Calculated properties

At the PBE level, hR3-calcium disilicide shows a resistivity–mean free path product in the basal plane of 48.05 10⁻¹⁶ Ω m² and a ρλ product along [001] of 37.69 10⁻¹⁶ Ω m². According to PBE, MoVC [P3m1] (on the lattice of TaVC) has a resistivity–mean free path product in the basal plane of 11.12 10⁻¹⁶ Ω m² and a ρλ product along [001] of 8.780 10⁻¹⁶ Ω m². According to BLYP, hexagonal WC [P-6m2] has a resistivity–mean free path product in the basal plane of 23.77 10⁻¹⁶ Ω m² and a ρλ product along [001] of 29.81 10⁻¹⁶ Ω m². According to PBEsol, TaRhCu₂ [P4/mmm] has a resistivity–mean free path product in the basal plane of 6.853 10⁻¹⁶ Ω m² and a ρλ product along [001] of 12.73 10⁻¹⁶ Ω m². At the PBE level, CdI2-type iridium ditelluride shows a resistivity–mean free path product in the basal plane of 11.37 10⁻¹⁶ Ω m² and a ρλ product along [001] of 21.54 10⁻¹⁶ Ω m². At the PBE level, TiNbCN [P4/mmm] shows a resistivity–mean free path product in the basal plane of 7.218 10⁻¹⁶ Ω m² and a ρλ product along [001] of 6.749 10⁻¹⁶ Ω m². At the PBEsol level, NbTiN₂ [P-6m2] shows a resistivity–mean free path product in the basal plane of 15.61 10⁻¹⁶ Ω m² and a ρλ product along [001] of 6.758 10⁻¹⁶ Ω m². At the PBEsol level, Pd2CoNi [P-6m2] shows a resistivity–mean free path product in the basal plane of 6.203 10⁻¹⁶ Ω m² and a ρλ product along [001] of 7.794 10⁻¹⁶ Ω m². According to PBEsol, NbRhCo2 [P4/mmm] has a resistivity–mean free path product in the basal plane of 9.263 10⁻¹⁶ Ω m² and a ρλ product along [001] of 8.597 10⁻¹⁶ Ω m². At the PBE level, TiCd [P4/nmm] shows a resistivity–mean free path product in the basal plane of 13.31 10⁻¹⁶ Ω m² and a ρλ product along [001] of 20.46 10⁻¹⁶ Ω m². At the PBEsol level, ZrCu [P4/nmm] (on the lattice of ZrAg) shows a resistivity–mean free path product in the basal plane of 10.36 10⁻¹⁶ Ω m² and a ρλ product along [001] of 16.64 10⁻¹⁶ Ω m². According to PBE+D3(BJ), 1T-PtSe2 [P-3m1] (at 2 GPa) has a resistivity–mean free path product in the basal plane of 26.20 10⁻¹⁶ Ω m² and a ρλ product along [001] of 30.57 10⁻¹⁶ Ω m². At the PBEsol level, NbTaC2 [R3m] shows a resistivity–mean free path product in the basal plane of 10.61 10⁻¹⁶ Ω m² and a ρλ product along [001] of 10.62 10⁻¹⁶ Ω m². According to PBE, ZrTaSi₂ [R-3m] has a resistivity–mean free path product in the basal plane of 12.87 10⁻¹⁶ Ω m² and a ρλ product along [001] of 13.07 10⁻¹⁶ Ω m². At the optB88-vdW level, tantalum disulphide [R-3m] shows a resistivity–mean free path product in the basal plane of 9.709 10⁻¹⁶ Ω m² and a ρλ product along [001] of 131.1 10⁻¹⁶ Ω m². According to PBEsol, RuRh [R-3m] has a resistivity–mean free path product in the basal plane of 3.860 10⁻¹⁶ Ω m² and a ρλ product along [001] of 4.757 10⁻¹⁶ Ω m².